First-principles data

## orthorhombic Ag$_5$IrSc$_6$ (Immm, No. 71), neutral Ag-on-Sc antisite defect (AgSc) (next to 7 Ag, 1 Ir and 6 Sc), 24 atoms/cell
DFT (PBEsol) results
mean density of states in a window of roughly ±0.4 eV centred on E$_F$: 0.735 states/eV per atom

## monoclinic MoS$_2$Se$_6$W$_3$ (Cm, No. 8), neutral interstitial Se (Se$_\text{i}$), 24 atoms/cell
r2SCAN+D3(BJ)-ATM results
remark: doubtful: the cells may differ in a second way, such as a distortion that only some of them made, so their differences needn't come from the stated change
theoretical largest spacing between adjacent energy levels near the Fermi level: 0.692 eV
theoretical HOMO-LUMO energy gap ΔE$_{HL}$: 0.692 eV

## monoclinic Au$_3$Ba$_2$O$_6$Sr (C2/m, No. 12)
DFT-LDA results
remark: doubtful: it includes the strain energy of another functional's geometry
E$_f$: -1.61 eV/atom

## TiNb2Mo3 (P4/mmm), (110) surface, 6.7 Å film
PET-OMat-S (machine-learned potential) results
specific surface energy: 2.35 J/m2

## cubic Fe$_5$Si$_3$ (Im$\bar{3}$m, No. 229), Fe-site Mn (MnFe) (next to 8 Fe), 20% Mn substitution
DFT (PBEsol) results
mean density of states in a window of roughly ±0.4 eV centred on E$_F$: 0.442 states/eV per atom
spin polarization near the Fermi level: 65.27 %
total spin magnetic moment of the cell: 3 μB
largest local spin magnetic moment μ$_{spin}$: 2.486 μB

## trigonal Cd$_4$Hg$_3$MgS$_8$ (P3m1, No. 156), Hg-site Zn (ZnHg) (site 3 of 3), 1 out of 9
DFT (r2SCAN) results
substitution energy: -1.47 eV

## Y4CNS2 (P-3m1), neutral S-on-C antisite, 32-atom cell
MN15-L results
mean density of states in a window of roughly ±0.4 eV centred on E$_F$: 0.292 states/eV per atom

## orthorhombic Al$_4$HfNi$_2$Y(010) surface (Amm2, No. 38), 4.1 Å thin film
DFT (PBEsol) results
specific surface energy: 1.91 J/m2

## hexagonal Al$_3$CuSi$_2$Zr$_3$ (P$\bar{6}$2m, No. 189)
DFT (r2SCAN) results
E$_f$: -0.68 eV/atom

## YPd2ZnGa2 (P-3m1), (10-10) surface, 11.0 Å film
HISS results
remark: doubtful: it includes the strain energy of another functional's geometry
specific surface energy: 1.56 J/m2

## Nb2WSi2 (P4/mbm), (101) surface, 9.3 Å film
DFT (r2SCAN) results
WF: 3.98 eV

## triclinic Ca$_4$N$_4$Ti (P$\bar{1}$, No. 2), Ti-site Ta (TaTi), 1 out of 4
DFT (r2SCAN) results
cell parameter a: 5.994 angstrom
lattice constant b: 6.019 angstrom
c: 9.018 angstrom
doped-site bond distance d$_{avg}$, averaged over the 4 nearest neighbours: 1.962 angstrom
ΔV$_{atom}$/V$_{atom}$: 1.440 %

## tetragonal Al$_3$V$_2$ (P4/m, No. 83)
DFT (PBEsol) results
V/N: 14.1 Å^3/atom

## tetragonal Ca$_5$Ge$_3$ (I4/mcm, No. 140), neutral missing Ca atom (VCa) (5-fold site), 32-atom host supercell, Ge-rich regime
DFT (r2SCAN) results
formation energy E$_f$: 1.53 eV

## rhombohedral La$_3$S$_8$Y$_5$ (R$\bar{3}$m, No. 166), neutral missing S atom (VS) (next to 2 La and 4 Y), 32 atoms/cell
r2SCAN+rVV10 results
mean density of states in a window of roughly ±0.4 eV centred on E$_F$: 0.469 states/eV per atom

## orthorhombic La$_3$P$_2$Pt$_3$ (Cmcm, No. 63)
DFT (r2SCAN) results
V/N: 22.7 Å^3/atom

## orthorhombic BNbW(100) surface (Cmcm, No. 63), 4.9 Å thin film
DFT (r2SCAN) results
mean density of states in a window of roughly ±0.2 eV centred on E$_F$: 0.761 states/eV per atom

## rhombohedral Al$_3$CoTa$_2$ (R$\bar{3}$m, No. 166), Ta-site Hf (HfTa), 1 out of 8
hybrid DFT (HSE06) results
substitution energy: 0.00 eV

## monoclinic AlH$_6$IO$_4$ (C2/c, No. 15), Al-site Ga (GaAl), 1 out of 4
r2SCAN+rVV10+SOC results
substitution energy: 3.32 eV

## Sn2Se3 (R-3m), sheet, 3 layers
HISS results
theoretical energy band gap: 0.00 eV

## monoclinic GaIn$_5$N$_6$ (P2, No. 3)
DFT (r2SCAN) results
cell parameter a: 4.920 angstrom
lattice constant b: 4.921 angstrom
c: 7.771 angstrom

## orthorhombic I$_5$LiNa$_4$ (Immm, No. 71), neutral missing I atom (VI) (site 1 of 3), 50 atoms/cell
DFT (r2SCAN) results
total spin magnetic moment of the cell: 1 μB
largest local spin magnetic moment μ$_{spin}$: 0.037 μB

## orthorhombic CaCuLaNi (Amm2, No. 38)
DFT (r2SCAN) results
V/N: 23.2 Å^3/atom

## rhombohedral N$_4$NbZr$_3$ (R$\bar{3}$m, No. 166)
DFT (r2SCAN) results
cell parameter a: 3.220 angstrom
c: 31.27 angstrom

## monoclinic GePdS$_2$Se (C2/m, No. 12)
r2SCAN+rVV10 results
theoretical largest spacing between adjacent energy levels near the Fermi level: 1.239 eV
theoretical HOMO-LUMO energy gap ΔE$_{HL}$: 1.239 eV

## Y2Sc2GaN5 (R3m), Zr substituting for Sc (site 2 of 2), 1 in 6
r2SCAN+rVV10 results
remark: doubtful: it includes the strain energy of another functional's geometry
substitution energy: -0.16 eV

## tetragonal AuCu$_9$Pt$_2$ (P4/mmm, No. 123), neutral missing Cu atom (VCu) (site 1 of 4), 48 atoms/cell
DFT (r2SCAN) results
mean radial shift ⟨Δr⟩ of the defect's first neighbours (negative if inward): -0.020 angstrom
largest displacement magnitude among host-lattice atoms: 0.069 angstrom

## orthorhombic AlPt$_5$ (Cmmm, No. 65), Pt-site Au (AuPt) (site 1 of 3), 1 out of 30
rev-vdW-DF2 results
mean density of states in a window of roughly ±0.4 eV centred on E$_F$: 0.713 states/eV per atom

## tetragonal CoRuV$_2$ (P4/mmm, No. 123)
PBEsol+DMFT results
largest lasting magnetic moment of any d shell in the paramagnetic regime: 0.996 μB
maximum short-time (τ = 0) d-shell moment: 1.919 μB

## TaNbN2 (P3m1), Ti substituting for Nb (site 4 of 4), 8.33% Ti
hybrid DFT (HSE06) results
mean density of states in a window of roughly ±0.4 eV centred on E$_F$: 0.166 states/eV per atom

## tetragonal AlMn$_5$Ta$_4$ (P4/mmm, No. 123), neutral missing Ta atom (VTa) (8-fold site), 40 atoms/cell
DFT (r2SCAN) results
remark: doubtful: the reference from which the result counts may be unsound
mean radial shift ⟨Δr⟩ of the defect's first neighbours (negative if inward): 0.026 angstrom
largest displacement magnitude among host-lattice atoms: 0.223 angstrom

## trigonal Ag$_4$CuIn(11$\bar{2}$0) surface (P3m1, No. 156), 7.3 Å thin film
hybrid DFT (HSE06) results
mean density of states in a window of roughly ±0.2 eV centred on E$_F$: 0.301 states/eV per atom